{"compound": "intermetallic Mg2HfIn", "space_group": "P4/mmm, #123", "system": "indium-site germanium, 1 in every 8 substituted", "method": "SevenNet-0 (machine-learned potential)", "substitution energy [eV]": -0.73}
{"compound": "Ba3FeSb2O6", "space_group": "P-3m1, #164", "method": "r2SCAN", "remark": "not the ground state", "density of states within about 0.4 eV of the Fermi level [states/eV per atom]": 0.301, "spin polarisation near the Fermi level [%]": -35.63, "largest spin moment on one atom [μB]": 3.714}